According to r²SCAN+rVV10, an unsupported 5-cation-layer ZrO2 (100) slab cleaved from the monoclinic P21/c phase (clean surface) (remark: this method missed its lab check) has an interlayer relaxation between cation layers 1 and 2 relative to the bulk (numbered from the surface with the higher vacuum level) of -2.2 %, an interlayer relaxation between cation layers 2 and 3 relative to the bulk (numbered from the surface with the higher vacuum level) of 0.2 %, an interlayer relaxation between cation layers 3 and 4 relative to the bulk (numbered from the surface with the higher vacuum level) of -1.7 % and an interlayer relaxation between cation layers 4 and 5 relative to the bulk (numbered from the surface with the higher vacuum level) of -1.7 %.

At the r²SCAN+rVV10 level, a free-standing (001) film of 6 cation layers cut from tetragonal (P42/nmc) HfO2 (indexed on a 3.6 × 3.6 × 5.2 Å cell, with 2 NH3 taken up on each face per 25 Å² cell) (remark: not checked against measurements; it may have no barrier to the lower form; only metastable) shows an expansion (+) or contraction (−) of the 1–2 cation layer spacing relative to bulk (numbering starts at the outermost layer, both faces averaged) of 0.4 %, an expansion (+) or contraction (−) of the 2–3 cation layer spacing relative to bulk (numbering starts at the outermost layer, both faces averaged) of 0.6 % and an expansion (+) or contraction (−) of the 3–4 cation layer spacing relative to bulk (numbering starts at the outermost layer, both faces averaged) of 0.4 %.

According to r²SCAN+rVV10, a slab model of the orthorhombic Pca21 Hf0.5Zr0.5O2 (110) surface (free-standing, 8 cation layers) (Ps along c, interleaved Hf and Zr atomic layers, double-sided HF adsorption, 1 per side per 37 Å² cell) (remark: not checked against measurements) has an expansion (+) or contraction (−) of the 1–2 cation layer spacing relative to bulk (numbering starts at the outermost layer, both faces averaged) of -7.5 %, an expansion (+) or contraction (−) of the 2–3 cation layer spacing relative to bulk (numbering starts at the outermost layer, both faces averaged) of 3.3 %, an expansion (+) or contraction (−) of the 3–4 cation layer spacing relative to bulk (numbering starts at the outermost layer, both faces averaged) of -1.8 % and an expansion (+) or contraction (−) of the 4–5 cation layer spacing relative to bulk (numbering starts at the outermost layer, both faces averaged) of 1.0 %.